First-principles data

formula; symmetry; system; functional; volume [Å³ per atom]
trigonal BiTa2Li3O9; P-3m1, No. 164; -; MACE-MPA-0 (machine-learned potential); 13
rhombohedral CoKSe2; R3m, No. 160; -; ωB97X; 21
TaNbAl4; F-43m; -; PET-MAD-S 1.6 (machine-learned potential); 16
rhombohedral ordered Mg0.2Zn0.8S0.2Se0.8; R3m, No. 160; at 4.5 GPa; DFT-PBEsol; 21